Computed values

Oxygen-site nitrogen in hexagonal La$_{2}$O$_{3}$ (N↑ − N↓ equivalent to 1 μB at q = +2 and 0 μB at q = +1) was studied in HSE06 hybrid DFT (remark: one charge is never the lowest (negative U)), where its transition level above valence band (+2/+1) equals 2.06 eV and its transition level below conduction band (+2/+1) equals 3.18 eV.

Mo on Ge's site in Ge4SeS3 [P-1] (an ordered alloy, on the 2i site with 3 S neighbours at a mean 2.44 Å) was studied in G0W0@r2SCAN + r2SCAN+rVV10 relaxation energies (remark: a charge may not be stable; less sure for a partly filled d or f shell; not converged with the cell's size; not checked against measurements), where its transition level above valence band (-1/-2) equals 1.32 eV.

Within PBEsol on r2SCAN geometries, an extra Pd atom in amorphous HfO2 (mean over cells' lowest sites) (remark: not checked against measurements; a learned potential made the glass) is found to have a transition level above valence band (+2/0) of 1.51 eV.

Gallium-site osmium in zinc-blende GaP [F-43m] (N↑ − N↓ equivalent to 1 μB at q = 0 and 2 μB at q = -1) was studied in HISS (remark: the spin is unsure; this method missed its lab check), where its transition level above valence band (0/-1) equals 1.68 eV and its transition level below conduction band (0/-1) equals 0.87 eV.

Within r2SCAN+rVV10 on r2SCAN geometries, an Ru atom dissolved interstitially in amorphous GeSe (ground-state site in each structural model, averaged over models) (remark: not checked against measurements; a learned potential made the glass; a charge between them is left out, as it didn't stay on the guest) is found to have a transition level above valence band (+2/0) of 0.19 eV.

Within r2SCAN meta-GGA, silicon-site titanium adjacent to silicon-site arsenic in 4H-SiC (lowest-energy configuration for each charge state) (remark: the pair may not be bound; not checked against measurements) is found to have a transition level above valence band (+1/0) of 2.19 eV, a pressure coefficient of the transition level's height above the valence band (+1/0) of 10 meV/GPa and a pressure coefficient of the transition level's depth below the conduction band (+1/0) of -8 meV/GPa.

Within HSEsol, gallium-site zinc adjacent to oxygen-site fluorine in beta-Ga$_{2}$O$_{3}$ (lowest-energy configuration for each charge state) (remark: not checked against measurements) is found to have a transition level above valence band (+1/0) of 0.50 eV, a pressure coefficient of the transition level's height above the valence band (+1/0) of -12 meV/GPa and a pressure coefficient of the transition level's depth below the conduction band (+1/0) of 56 meV/GPa.

An interstitial iron atom in cubic ZnS was studied in r2SCAN with HSE06 band edges (remark: a lower state may be missing; less sure for a partly filled d or f shell; a charge may not be stable; an unsure finite-size correction; the host's gap may be too narrow), where its transition level above valence band (+3/+2) equals 0.17 eV and its transition level below conduction band (+3/+2) equals 3.21 eV.

Aluminum-site zirconium adjacent to aluminum-site beryllium in 2H-AlN (lowest-energy configuration for each charge state) was studied in HSE06 hybrid DFT (remark: its two charges lie on unlike sites or axes; not checked against measurements), where its transition level above valence band (+1/0) equals 0.44 eV, its pressure coefficient of the transition level's height above the valence band (+1/0) equals -20 meV/GPa and its pressure coefficient of the transition level's depth below the conduction band (+1/0) equals 64 meV/GPa.

Within HISS, silicon-site tin adjacent to silicon-site phosphorus in α-quartz SiO$_{2}$ (net spin moment: 1 μB for charge 0, 0 μB for charge -1, metastable defect configuration for charge 0) (remark: this method missed its lab check) is found to have a transition level above valence band (0/-1) of 5.86 eV and a transition level below conduction band (0/-1) of 3.11 eV.

Aluminum-site cerium in Al$_{7}$BN$_{8}$ [Cm] (ordered alloy, Wyckoff position 4b, coordinated by 4 N at an average distance of 1.90 Å) was studied in DD-RSH-CAM (remark: less sure for a partly filled d or f shell; not checked against measurements), where its transition level above valence band (+2/+1) equals 0.77 eV, its transition level below conduction band (+2/+1) equals 5.13 eV, its transition level above valence band (+1/0) equals 3.27 eV and its transition level below conduction band (+1/0) equals 2.62 eV.

Within r2SCAN meta-GGA, an Rh atom dissolved interstitially in amorphous Ge$_{2}$As$_{3}$Se$_{5}$ (ground-state site in each structural model, averaged over models) (remark: not checked against measurements; a learned potential made the glass; the guest binds to a flaw of the glass in some cells; inside a band) is found to have a transition level above valence band (+3/+1) of -0.13 eV.

Within HSEsol, an interstitial hydrogen atom adjacent to silicon-site aluminum in zircon-type HfSiO$_{4}$ (lowest-energy configuration for each charge state) (remark: not checked against measurements) is found to have a transition level above valence band (+1/0) of 0.21 eV, a pressure coefficient of the transition level's height above the valence band (+1/0) of -2 meV/GPa and a pressure coefficient of the transition level's depth below the conduction band (+1/0) of 25 meV/GPa.

Within HSE06 hybrid DFT, a native nitrogen interstitial adjacent to gallium-site indium in wurtzite GaN [P6$_{3}$mc] (net spin moment: 2 μB for charge +1, 1 μB for charge 0, metastable defect configuration for charge 0) (remark: the pair isn't bound at some charges) is found to have a transition level above valence band (+1/0) of 2.02 eV and a transition level below conduction band (+1/0) of 1.19 eV.

an extra Ba atom in porous organosilicate glass (SiCOH) with two methyl groups to three Si (ground-state site in each structural model, averaged over models) was studied in DD-PBE0 on r2SCAN geometries (remark: not checked against measurements; the glass is a bond-switching model), where its transition level above valence band (+2/+1) equals 6.82 eV and its transition level above valence band (+1/0) equals 6.82 eV.

A vacancy on the zirconium sublattice in zircon-type ZrSiO$_{4}$ (N↑ − N↓ equivalent to 2 μB at q = +2 and 1 μB at q = +1) was studied in DD-r2SCAN, where its transition level above valence band (+2/+1) equals 1.52 eV and its transition level below conduction band (+2/+1) equals 6.16 eV.

Zirconium-site yttrium adjacent to hafnium-site lanthanum in ordered Hf$_{0.5}$Zr$_{0.5}$O$_{2}$ [Pc] (ordered alloy, ground-state structure in each charge state) was studied in HSE06 hybrid DFT (remark: the pair may not be bound; not checked against measurements), where its transition level above valence band (0/-2) equals 1.08 eV, its pressure coefficient of the transition level's height above the valence band (0/-2) equals 3 meV/GPa and its pressure coefficient of the transition level's depth below the conduction band (0/-2) equals 8 meV/GPa.

Within r2SCAN+rVV10 + SOC, free-standing puckered SnSe ML with F at one Se site (remark: an unsure charge correction; such values missed their lab check) is found to have a transition level above valence band (-1/-2) of 1.52 eV, a transition level below conduction band (-1/-2) of -0.22 eV and a transition level relative to the vacuum level (-1/-2) of -3.12 eV.

Titanium-site zinc in tetragonal BaTiO$_{3}$ [P4mm] was studied in r2SCAN with HSE06 band edges (remark: the perfect host is probably unstable at 0 K; the host's gap is unsure; the carriers probably lie mostly on the host's atoms), where its transition level above valence band (0/-2) equals 0.43 eV and its transition level below conduction band (0/-2) equals 2.88 eV.

Within HSE06 hybrid DFT, tellurium-site tin in Bi$_{3}$SbTe$_{6}$ [R-3m] (ordered alloy, 3-fold Bi-coordinated 6c site, mean host bond length 3.07 Å) (remark: a charge may not be stable; spin-orbit coupling matters here, and is left out; this method missed its lab check) is found to have a transition level above valence band (+4/0) of 0.25 eV and a transition level below conduction band (+4/0) of 0.47 eV.

Within r2SCAN meta-GGA, germanium-site yttrium adjacent to oxygen-site fluorine in quartz-type GeO$_{2}$ (lowest-energy configuration for each charge state) (remark: not checked against measurements) is found to have a transition level above valence band (+1/0) of 0.45 eV, a pressure coefficient of the transition level's height above the valence band (+1/0) of 52 meV/GPa and a pressure coefficient of the transition level's depth below the conduction band (+1/0) of -10 meV/GPa.

the F adatom defect in free-standing monolayer WTe$_{2}$ (2H phase) was studied in HSE06 hybrid DFT (remark: such values missed their lab check), where its transition level above valence band (+1/-1) equals 0.49 eV, its transition level below conduction band (+1/-1) equals 1.03 eV and its transition level relative to the vacuum level (+1/-1) equals -4.50 eV.

Within HSE06 hybrid DFT, tin-site vanadium in rutile SnO$_{2}$ (N↑ − N↓ equivalent to 1 μB at q = 0 and 2 μB at q = -1) is found to have a transition level above valence band (0/-1) of 2.75 eV and a transition level below conduction band (0/-1) of 0.11 eV.

Arsenic-site tin in ordered AlSb$_{0.75}$As$_{0.25}$ [P-43m] (atomically ordered alloy) was studied in r2SCAN+rVV10 with HSE06 band edges (remark: spin-orbit coupling matters here, and is left out; this method missed its lab check), where its transition level above valence band (0/-1) equals 0.41 eV and its transition level below conduction band (0/-1) equals 1.01 eV.